non-crystalline In–Ga–Zn oxide with [In]:[Ga]:[Zn] = 4:1:1, In atom (neighbours O at 2.12, 2.16, 2.19, 2.20 and 2.21 Å; H at 1.80 Å; nearest metal In at 2.96 Å; 1.8 Å from the defect) at an O vacancy holding two H (charge 0; as two H on metals; the missing O was bonded to 4 In; nearest metals In at 2.1 Å, In at 2.2 Å, In at 2.3 Å, In at 2.4 Å and Ga at 3.2 Å)
functional: r²SCAN
remark: not checked against measurements; a learned potential made the glass; with the core hole its sign may differ
initial-state In 1s core-level binding energy shift relative to the In average in the defect-free film: -0.02 eV
initial-state In 1s core-level binding energy shift relative to the same atom in the defect-free structure: 0.12 eV

non-crystalline In–Ga–Zn oxide with [In]:[Ga]:[Zn] = 10:1:1, In atom (with a share of the trapped electrons; neighbours O at 2.15, 2.17 and 2.22 Å; nearest metal In at 2.98 Å; 1.74 Å from the defect) at an O vacancy holding one H (charge -1; as H on metal; the missing O was bonded to 4 In; nearest metals In at 1.7 Å, In at 1.9 Å, In at 2.6 Å, In at 2.6 Å and In at 4.0 Å)
functional: r²SCAN
remark: not checked against measurements; a learned potential made the glass; it may ionize in a larger cell; metals trap two of the electrons, and in HSE06 such forms are almost never as stable as charge +1; without the cell's charged background, about 0.2 eV higher per unit of positive charge; with the core hole its sign may differ
initial-state In 1s core-level binding energy shift relative to the In average in the defect-free film: 0.47 eV
initial-state In 1s core-level binding energy shift relative to the same atom in the defect-free structure: -0.28 eV

non-crystalline In–Ga–Zn oxide with [In]:[Ga]:[Zn] = 1:3:2, In atom (bonded to 5 O; 3.41 Å from the defect) at an O vacancy (charge 0; the missing O was bonded to 1 In and 2 Zn; nearest metals Zn at 1.8 Å, In at 1.8 Å, Zn at 1.8 Å, In at 3.4 Å and In at 3.4 Å)
functional: r²SCAN
remark: not checked against measurements; a learned potential made the glass; with the core hole its sign may differ
initial-state In 1s core-level binding energy shift relative to the In average in the defect-free film: -0.12 eV
initial-state In 1s core-level binding energy shift relative to the same atom in the defect-free structure: -0.03 eV

amorphous In-Ga oxide (In:Ga = 2:1), In atom (bonded to 6 O; 2.60 Å from the defect) at interstitial H (charge +1; as a hydroxyl; nearest metals In at 2.5 Å, In at 2.5 Å, In at 2.6 Å, In at 2.9 Å and Ga at 3.0 Å)
functional: r²SCAN
remark: not checked against measurements; a learned potential made the glass; without the cell's charged background, about 0.2 eV higher per unit of positive charge; with the core hole its sign may differ
initial-state In 1s core-level binding energy shift relative to the In average in the defect-free film: -0.39 eV
initial-state In 1s core-level binding energy shift relative to the same atom in the defect-free structure: 0.12 eV

non-crystalline In–Ga–Zn oxide with [In]:[Ga]:[Zn] = 1:3:6, In atom (bonded to 5 O; 3.78 Å from the defect) at interstitial H (charge -1; as H on metal; nearest metals Ga at 1.6 Å, Ga at 2.0 Å, Ga at 2.9 Å, In at 3.0 Å and Zn at 3.3 Å)
functional: r²SCAN
remark: not checked against measurements; a learned potential made the glass; usually not the lowest form at this charge; without the cell's charged background, about 0.2 eV higher per unit of positive charge; with the core hole its sign may differ
initial-state In 1s core-level binding energy shift relative to the In average in the defect-free film: -0.06 eV
initial-state In 1s core-level binding energy shift relative to the same atom in the defect-free structure: 0.16 eV

non-crystalline In–Ga–Zn oxide with [In]:[Ga]:[Zn] = 5:1:3, In atom (bonded to 5 O; to 6 O without the defect; 2.39 Å from the defect) at an O vacancy (charge +2; the missing O was bonded to 1 In, 1 Ga and 1 Zn; nearest metals Ga at 1.8 Å, Zn at 2.1 Å, In at 2.4 Å, Zn at 3.3 Å and In at 3.4 Å)
functional: r²SCAN
remark: not checked against measurements; a learned potential made the glass; without the cell's charged background, about 0.2 eV higher per unit of positive charge; with the core hole its sign may differ
initial-state In 1s core-level binding energy shift relative to the In average in the defect-free film: -0.12 eV
initial-state In 1s core-level binding energy shift relative to the same atom in the defect-free structure: 0.33 eV

non-crystalline In–Ga–Zn oxide with [In]:[Ga]:[Zn] = 2:1:1, In atom (bonded to 5 O; to 6 O without the defect; 3.51 Å from the defect) at an O vacancy holding one H (charge +1; as H on metal; the missing O was bonded to 3 In; nearest metals In at 1.9 Å, In at 2.1 Å, In at 2.3 Å, In at 3.1 Å and Ga at 3.3 Å)
functional: r²SCAN
remark: not checked against measurements; a learned potential made the glass; without the cell's charged background, about 0.2 eV higher per unit of positive charge; with the core hole its sign may differ
initial-state In 1s core-level binding energy shift relative to the In average in the defect-free film: 0.42 eV
initial-state In 1s core-level binding energy shift relative to the same atom in the defect-free structure: 0.04 eV

amorphous In-Ga-O with In:Ga = 1:2, In atom (bonded to 6 O; 3.86 Å from the defect) at an O vacancy (charge +2; the missing O was bonded to 1 In and 2 Ga; nearest metals In at 2.1 Å, Ga at 2.2 Å, Ga at 2.4 Å, Ga at 3.0 Å and Ga at 3.7 Å)
functional: r²SCAN
remark: not checked against measurements; a learned potential made the glass; includes a lasting rearrangement of the glass; without the cell's charged background, about 0.2 eV higher per unit of positive charge; with the core hole its sign may differ
initial-state In 1s core-level binding energy shift relative to the In average in the defect-free film: -0.38 eV
initial-state In 1s core-level binding energy shift relative to the same atom in the defect-free structure: 0.16 eV

non-crystalline In–Ga–Zn oxide with [In]:[Ga]:[Zn] = 3:2:1, In atom (bonded to 5 O; 3.11 Å from the defect) at interstitial H (charge -1; as a hydroxyl; nearest metals Ga at 2.5 Å, In at 2.6 Å, Zn at 2.6 Å, Zn at 3.0 Å and In at 3.1 Å)
functional: r²SCAN
remark: not checked against measurements; a learned potential made the glass; it may ionize in a larger cell; metals trap two of the electrons, and in HSE06 such forms are almost never as stable as charge +1; includes a lasting rearrangement of the glass; without the cell's charged background, about 0.2 eV higher per unit of positive charge; with the core hole its sign may differ
initial-state In 1s core-level binding energy shift relative to the In average in the defect-free film: -0.04 eV
initial-state In 1s core-level binding energy shift relative to the same atom in the defect-free structure: 0.01 eV

amorphous In-Zn-O with In:Zn = 2:1, In atom (bonded to 5 O; 3.05 Å from the defect) at interstitial H (charge -1; as H on metal; nearest metals In at 1.9 Å, In at 2.0 Å, Zn at 2.9 Å, In at 3.1 Å and In at 3.1 Å)
functional: r²SCAN
remark: not checked against measurements; a learned potential made the glass; usually not the lowest form at this charge; without the cell's charged background, about 0.2 eV higher per unit of positive charge; with the core hole its sign may differ
initial-state In 1s core-level binding energy shift relative to the In average in the defect-free film: -0.34 eV
initial-state In 1s core-level binding energy shift relative to the same atom in the defect-free structure: 0.02 eV

non-crystalline In–Ga–Zn oxide with [In]:[Ga]:[Zn] = 2:3:1, In atom (neighbours O at 2.08, 2.08, 2.12, 2.16 and 2.23 Å; nearest metal Ga at 3.08 Å; 2.07 Å from the defect) at an O vacancy (charge +2; the missing O was bonded to 2 In and 1 Ga; nearest metals In at 2.1 Å, In at 2.4 Å, Ga at 2.8 Å, Ga at 3.1 Å and Zn at 3.3 Å)
functional: r²SCAN
remark: not checked against measurements; a learned potential made the glass; includes a lasting rearrangement of the glass; without the cell's charged background, about 0.2 eV higher per unit of positive charge; with the core hole its sign may differ
initial-state In 1s core-level binding energy shift relative to the In average in the defect-free film: 0.16 eV
initial-state In 1s core-level binding energy shift relative to the same atom in the defect-free structure: 0.53 eV

amorphous In-Zn oxide (In:Zn = 5:1), In atom (bonded to 5 O; 3.07 Å from the defect) at interstitial H (charge -1; as a hydroxyl; nearest metals Zn at 2.5 Å, Zn at 2.7 Å, In at 2.8 Å, In at 2.8 Å and In at 2.9 Å)
functional: r²SCAN
remark: not checked against measurements; a learned potential made the glass; it may ionize in a larger cell; metals trap two of the electrons, and in HSE06 such forms are almost never as stable as charge +1; without the cell's charged background, about 0.2 eV higher per unit of positive charge; with the core hole its sign may differ
initial-state In 1s core-level binding energy shift relative to the In average in the defect-free film: 0.12 eV
initial-state In 1s core-level binding energy shift relative to the same atom in the defect-free structure: 0.12 eV

non-crystalline In–Ga–Zn oxide with [In]:[Ga]:[Zn] = 3:1:1, In atom (bonded to 5 O; 3.46 Å from the defect) at interstitial H (charge -1; as H on metal; nearest metals In at 1.8 Å, In at 2.3 Å, In at 2.7 Å, In at 3.0 Å and Ga at 3.2 Å)
functional: r²SCAN
remark: not checked against measurements; a learned potential made the glass; usually not the lowest form at this charge; without the cell's charged background, about 0.2 eV higher per unit of positive charge; with the core hole its sign may differ
initial-state In 1s core-level binding energy shift relative to the In average in the defect-free film: -0.45 eV
initial-state In 1s core-level binding energy shift relative to the same atom in the defect-free structure: -0.01 eV

amorphous In-Ga-O with In:Ga = 1:5, In atom (bonded to 4 O and 1 H; to 5 O without the defect; 1.80 Å from the defect) at interstitial H (charge -1; as H on metal; nearest metals Ga at 1.7 Å, In at 1.8 Å, Ga at 2.3 Å, In at 2.8 Å and Ga at 3.6 Å)
functional: r²SCAN
remark: not checked against measurements; a learned potential made the glass; usually not the lowest form at this charge; without the cell's charged background, about 0.2 eV higher per unit of positive charge; with the core hole its sign may differ
initial-state In 1s core-level binding energy shift relative to the In average in the defect-free film: -0.01 eV
initial-state In 1s core-level binding energy shift relative to the same atom in the defect-free structure: 0.08 eV

amorphous In₂O₃ (a-In₂O₃), In atom (with a share of the trapped electrons; neighbours O at 2.06, 2.24, 2.24 and 2.38 Å; nearest metal In at 3.19 Å; 3.72 Å from the defect) at interstitial H (charge -1; as a hydroxyl; nearest metals In at 2.6 Å, In at 2.7 Å, In at 2.7 Å, In at 2.8 Å and In at 2.9 Å)
functional: r²SCAN
remark: not checked against measurements; a learned potential made the glass; it may ionize in a larger cell; metals trap two of the electrons, and in HSE06 such forms are almost never as stable as charge +1; includes a lasting rearrangement of the glass; without the cell's charged background, about 0.2 eV higher per unit of positive charge; with the core hole its sign may differ
initial-state In 1s core-level binding energy shift relative to the In average in the defect-free film: 0.49 eV
initial-state In 1s core-level binding energy shift relative to the same atom in the defect-free structure: 0.33 eV

non-crystalline In–Ga–Zn oxide with [In]:[Ga]:[Zn] = 1:4:1, In atom (bonded to 5 O; to 4 O without the defect; 2.12 Å from the defect) at an O vacancy (charge +2; the missing O was bonded to 1 In and 2 Ga; nearest metals Ga at 2.1 Å, In at 2.1 Å, Ga at 2.6 Å, Ga at 3.0 Å and In at 3.5 Å)
functional: r²SCAN
remark: not checked against measurements; a learned potential made the glass; without the cell's charged background, about 0.2 eV higher per unit of positive charge; with the core hole its sign may differ
initial-state In 1s core-level binding energy shift relative to the In average in the defect-free film: 0.03 eV
initial-state In 1s core-level binding energy shift relative to the same atom in the defect-free structure: -0.12 eV

amorphous In-Ga-O with In:Ga = 3:1, In atom (with a share of the trapped electrons; neighbours O at 2.08, 2.11, 2.13 and 2.28 Å; nearest metal In at 2.94 Å; 1.83 Å from the defect) at an O vacancy (charge 0; the missing O was bonded to 3 In; nearest metals In at 1.6 Å, In at 1.8 Å, In at 2.3 Å, Ga at 3.6 Å and In at 3.8 Å)
functional: r²SCAN
remark: not checked against measurements; a learned potential made the glass; with the core hole its sign may differ
initial-state In 1s core-level binding energy shift relative to the In average in the defect-free film: 0.15 eV
initial-state In 1s core-level binding energy shift relative to the same atom in the defect-free structure: 0.35 eV

amorphous In-Ga-O with In:Ga = 1:1, In atom (bonded to 5 O and 1 H; to 6 O without the defect; 2.06 Å from the defect) at an O vacancy holding two H (charge 0; as two H on metals; the missing O was bonded to 2 In and 1 Ga; nearest metals Ga at 1.7 Å, In at 2.2 Å, In at 2.2 Å, In at 3.6 Å and Ga at 3.7 Å)
functional: r²SCAN
remark: not checked against measurements; a learned potential made the glass; with the core hole its sign may differ
initial-state In 1s core-level binding energy shift relative to the In average in the defect-free film: 0.58 eV
initial-state In 1s core-level binding energy shift relative to the same atom in the defect-free structure: 0.43 eV

non-crystalline In–Ga–Zn oxide with [In]:[Ga]:[Zn] = 2:1:2, In atom (bonded to 4 O; 3.74 Å from the defect) at an O vacancy with one H 2.2 Å away (charge -1; as H on metal; the missing O was bonded to 1 In and 3 Zn; the metals nearest to the vacant site are Zn at 1.5 Å, In at 1.9 Å, Zn at 2.4 Å, Zn at 2.5 Å and Zn at 3.7 Å)
functional: r²SCAN
remark: not checked against measurements; a learned potential made the glass; metals trap two of the electrons, and in HSE06 such forms are almost never as stable as charge +1; without the cell's charged background, about 0.2 eV higher per unit of positive charge; with the core hole its sign may differ
initial-state In 1s core-level binding energy shift relative to the In average in the defect-free film: -0.21 eV
initial-state In 1s core-level binding energy shift relative to the same atom in the defect-free structure: 0.11 eV

amorphous In-Ga-Zn oxide (In:Ga:Zn = 2:1:3), In atom (bonded to 5 O; 3.77 Å from the defect) at interstitial H (charge +1; as a hydroxyl; nearest metals Ga at 2.5 Å, In at 2.5 Å, Ga at 2.8 Å, Zn at 2.9 Å and In at 2.9 Å)
functional: r²SCAN
remark: not checked against measurements; a learned potential made the glass; without the cell's charged background, about 0.2 eV higher per unit of positive charge; with the core hole its sign may differ
initial-state In 1s core-level binding energy shift relative to the In average in the defect-free film: 0.07 eV
initial-state In 1s core-level binding energy shift relative to the same atom in the defect-free structure: 0.07 eV

amorphous In-Zn oxide (In:Zn = 1:3), In atom (bonded to 5 O; 3.63 Å from the defect) at an O vacancy with one H 3.2 Å away (charge -1; as H on metal; the missing O was bonded to 4 Zn; the metals nearest to the vacant site are Zn at 1.5 Å, Zn at 1.6 Å, Zn at 2.0 Å, Zn at 2.7 Å and Zn at 3.2 Å)
functional: r²SCAN
remark: not checked against measurements; a learned potential made the glass; it may ionize in a larger cell; metals trap two of the electrons, and in HSE06 such forms are almost never as stable as charge +1; without the cell's charged background, about 0.2 eV higher per unit of positive charge; with the core hole its sign may differ
initial-state In 1s core-level binding energy shift relative to the In average in the defect-free film: 0.10 eV
initial-state In 1s core-level binding energy shift relative to the same atom in the defect-free structure: -0.01 eV

amorphous In-Zn-O with In:Zn = 1:2, In atom (bonded to 4 O; to 5 O without the defect; 3.27 Å from the defect) at an O vacancy holding two H (charge +2; as one H on metal and a hydroxyl; the missing O was bonded to 2 In and 2 Zn; nearest metals Zn at 1.9 Å, In at 2.4 Å, Zn at 2.7 Å, In at 2.7 Å and Zn at 3.1 Å)
functional: r²SCAN
remark: not checked against measurements; a learned potential made the glass; without the cell's charged background, about 0.2 eV higher per unit of positive charge; with the core hole its sign may differ
initial-state In 1s core-level binding energy shift relative to the In average in the defect-free film: 0.30 eV
initial-state In 1s core-level binding energy shift relative to the same atom in the defect-free structure: 0.35 eV